{"formula": "Ni9Ir2Zn(20-21)", "sg": "#164", "xc": "r2SCAN meta-GGA", "E_vac − E_F [eV]": 5.04}
{"formula": "Cs6Rb3Al3H4F14", "sg": "#71", "xc": "r2SCAN meta-GGA", "hole self-trapping energy [eV]": 0.99, "energy of the self-trapped hole level above the valence band maximum [eV]": 2.92}
{"formula": "Pr13In4As10(0 0 1)", "sg": "#71", "xc": "r2SCAN meta-GGA", "remark": "on the Pr side of (001), next to In and Pr", "ΔE‡_diss from H2(g) (r²SCAN) [eV]": 0.09, "ΔE‡_diss(H2*, r²SCAN) [eV]": 0.18, "H2 dissociation TS energy (r2SCAN) [eV]": 0.09}
{"formula": "MgGa2GeN4", "sg": "P-42m", "xc": "r2SCAN meta-GGA", "formation energy per atom [eV per atom]": -0.61}
{"formula": "La2Ru2Ga3", "sg": "#2", "xc": "r2SCAN meta-GGA", "V/N [Å^3/atom]": 20.4}
{"formula": "CuInTeS", "sg": "#24", "xc": "r²SCAN+rVV10", "density [g/cm^3]": 5.58, "energy relative to competing phases [meV/atom]": 47, "cohesive energy of the solid [eV per atom]": 3.53}
{"formula": "Ba4Nb2O9(11-20)", "sg": "#150", "xc": "r2SCAN meta-GGA", "surface energy [J/m2]": 0.77}
{"formula": "K7AsS2(2 1 0)", "sg": "#62", "xc": "HSE06, as a correction to r²SCAN+rVV10", "HSE06 ionization potential [eV]": 2.00, "HSE06 electron affinity [eV]": 0.48}
{"formula": "Ba3Ge2Si2Te", "sg": "#121", "xc": "DD-r²SCANH with spin-orbit coupling", "computed band gap [eV]": 1.25}
{"formula": "Ba5Ge2N6(1 1 -1)", "sg": "#15", "xc": "r²SCAN+rVV10", "surface energy [J/m2]": 0.72}
{"formula": "GaAlSi2C2N2", "sg": "#6", "xc": "r2SCAN meta-GGA", "V/N [Å^3/atom]": 10.6}
{"formula": "CdIn2Zr2S8", "sg": "Imm2", "xc": "r2SCAN meta-GGA", "V/N [Å^3/atom]": 23.9}
{"formula": "W18ReS35", "sg": "#156", "xc": "HSE06 hybrid DFT", "computed band gap [eV]": 1.45}
{"formula": "FeTiTaO6", "sg": "Fdd2", "xc": "r²SCAN+U", "density [g/cm^3]": 5.82, "energy relative to competing phases [meV/atom]": 16}
{"formula": "ReB2-type OsB2", "xc": "r2SCAN meta-GGA", "net magnetization [μ_B/atom]": 0.00}
{"formula": "ScCoSi2", "sg": "#63", "xc": "r2SCAN meta-GGA", "shear modulus G [GPa]": 50, "elastic modulus (E) [GPa]": 133}
{"formula": "Ba7Cu2Bi", "sg": "#156", "xc": "r²SCAN+rVV10", "density [g/cm^3]": 4.19, "energy relative to competing phases [meV/atom]": 100, "cohesive energy of the solid [eV per atom]": 2.85, "DOS at E_F [per eV per atom]": 0.49}
{"formula": "FeGaB", "sg": "#63", "xc": "r2SCAN meta-GGA", "density [g/cm^3]": 7.35, "energy relative to competing phases [meV/atom]": 178, "cohesive energy of the solid [eV per atom]": 4.56, "DOS at E_F [per eV per atom]": 0.25}
{"formula": "CaMg3Ni2H8", "sg": "#2", "xc": "HSE06 hybrid DFT", "computed band gap [eV]": 2.06}
{"formula": "YTh2GeSi4", "sg": "#38", "xc": "r2SCAN meta-GGA", "net magnetization [μ_B/atom]": 0.00}
{"formula": "HfNb3Re2B4(1 1 3)", "sg": "#38", "xc": "r2SCAN meta-GGA", "surface energy [J/m2]": 3.32}
{"formula": "TaGa2", "sg": "Cmcm", "case": "(151) surface", "xc": "r2SCAN meta-GGA", "E_vac − E_F [eV]": 4.27}
{"formula": "CaAu(BF4)F6", "sg": "R-3", "xc": "HSE06 hybrid DFT", "computed band gap [eV]": 4.22}
{"formula": "SrMgZn2(NH2)3F5", "sg": "P1", "xc": "r2SCAN meta-GGA", "V/N [Å^3/atom]": 12.7}
{"formula": "Na2HgSiO4", "sg": "Pc", "xc": "r2SCAN meta-GGA", "shear modulus G [GPa]": 22, "elastic modulus (E) [GPa]": 61}
{"formula": "Zr5Te4(1 1 0)", "sg": "#87", "xc": "r2SCAN meta-GGA", "DFT-r2SCAN adsorption energy of atomic hydrogen [eV]": -0.74, "DFT-r2SCAN adsorption energy of atomic nitrogen [eV]": -0.63, "r²SCAN adsorption energy difference ΔE_H* − ΔE_N* [eV]": -0.11}
{"formula": "Li4ZnWO6", "sg": "#12", "xc": "HSE06 hybrid DFT", "net magnetization [μ_B/atom]": 0.00}
{"formula": "Cr9Si2O15(CH3)2(BO3)", "sg": "P-1", "case": "(0001) surface", "xc": "r²SCAN+U+rVV10", "surface energy [J/m2]": 0.04}
{"formula": "Mg2Be3(PO4)3(OH)", "sg": "Ccc2", "xc": "r2SCAN meta-GGA", "net magnetization [μ_B/atom]": 0.00}
{"formula": "LiNbO3-type MgTiO3(11-26)", "sg": "#161", "xc": "r2SCAN meta-GGA", "remark": "may be polar", "surface energy [J/m2]": 1.71}
{"formula": "ZnCN2", "sg": "#119", "xc": "a calculation of effective masses (r²SCAN on HSE06's structure, without spin-orbit coupling)", "splitting between the top two valence bands at the VBM [eV]": 0.00}
{"formula": "KFeO2", "sg": "C2/c", "xc": "r²SCAN+U", "bulk modulus B_0 [GPa]": 25}